Computed values

tetragonal Ga1 Ir1 Pd1 Ti1 (No. 119) by r2SCAN -> ρ × λ (worst axis) 84.9 ×10⁻¹⁶ Ω m²